First-principles data

[PBEsol ΔSCF on r2SCAN+rVV10 geometries] clean (110)-oriented RuAl surface, surface Ru atom (bonded to 6 Al and 4 Ru, and to Cl of the adsorbate; level with the adsorbate-free surface's top heavy atom; one of 2 alike) beside reacted HfCl4 (split into Cl3Hf (on Al and Ru) and Cl (on Al and Ru)), areal coverage of 1.00 per square nanometer (remark: its lab check passed, but had no case like this; other products may be lower): Ru 3d5/2 chemical shift referenced to the substrate's own Ru 3d5/2 line = -0.02 eV